Calculated properties

Calculations on Hg₃MoO₄ (P2/c) with r2SCAN+rVV10 yield a density of 9.16 g/cm3, an energy above the lowest-energy combination of other phases of 26 meV per atom and an E_coh per atom of 3.65 eV/atom.

With PBEsol, we obtain for ScHf₂TiN₄ (Cmmm) a density of 9.70 g/cm3, an energy above the lowest-energy combination of other phases of 19 meV per atom and a DOS at the Fermi level of 0.34 per eV per atom.

Calculations on Sn₈Si₄TeSe₅S₁₀ (P1) with r2SCAN yield a density of 4.18 g/cm3, an energy above the lowest-energy combination of other phases of 42 meV per atom and an E_coh per atom of 3.72 eV/atom.

Calculations on Al₂Ti₅N₃ (R-3m) with r2SCAN yield a density of 4.51 g/cm3, an energy above the lowest-energy combination of other phases of 9 meV per atom, an E_coh per atom of 5.92 eV/atom and a DOS at the Fermi level of 0.53 per eV per atom.